Computed values

Ag2OF (No. 187) by r²SCAN -> mass per unit volume 7.29 g/cm³, formation energy ΔE_cp relative to the most competing phases 116 meV atom⁻¹, cohesive energy E_c 2.91 eV/atom, density of states at the Fermi level 0.52 per eV per atom
BaSm2MnHPO2F2 (R3m) by r²SCAN -> bulk modulus 83 GPa
Mo6Co5Si7(100) (No. 12), NM calculation by r²SCAN -> WF 4.44 eV
Rh4SnV3O16 (No. 25), double counting: following, bands: pbesol, kelvin: 600 by PBEsol+DMFT at 600 K, paramagnetic -> gap in the paramagnetic DMFT spectral function 0.6 eV, largest long-time local moment (z component, paramagnetic DMFT) 0.75 μ_B, highest DMFT-calculated instantaneous local moment along the quantization axis 1.41 μ_B
Mg2Ga2O5 (No. 12) by r²SCAN -> average volume per atom 10.0 A^3/atom
Ca3Al2As4 (Pnnm) by r2SCAN+rVV10 -> mass per unit volume 3.69 g/cm³, formation energy ΔE_cp relative to the most competing phases -28 meV atom⁻¹, cohesive energy E_c 4.09 eV/atom [experiment: Ca3Al2As4 (C2/c): density = 3.71 g/cm³ (X-ray density, X-ray diffraction)]
MnRu (P-6m2) by r²SCAN -> E_f -0.03 eV/atom
KNiCoSe2 (No. 21) by r²SCAN -> net magnetic moment μ 0.00 μB/atom
TiP3N6 (P-62c) by r2SCAN+rVV10 -> average volume per atom 11.9 A^3/atom
Nb33B6N14 (P321) by r²SCAN -> shear modulus 130.3 GPa, Young modulus 336 GPa
Ca2Pd2O5 (Pbam) by r²SCAN -> mass per unit volume 5.37 g/cm³, formation energy ΔE_cp relative to the most competing phases 146 meV atom⁻¹, cohesive energy E_c 4.63 eV/atom
Mg2Pt2H(001) (No. 64) by GGA-PBEsol -> WF 4.31 eV
IrSbP (No. 18) by r²SCAN -> net magnetic moment μ 0.00 μB/atom
BaMgWO5 (No. 14) by r²SCAN -> mass per unit volume 6.00 g/cm³, cohesive energy E_c 6.04 eV/atom
TlFeTe2 (No. 12) by r2SCAN+rVV10 -> mass per unit volume 6.96 g/cm³, cohesive energy E_c 3.26 eV/atom
CuBe2O3 (No. 131) by r2SCAN+U -> calculated direct band gap 1.91 eV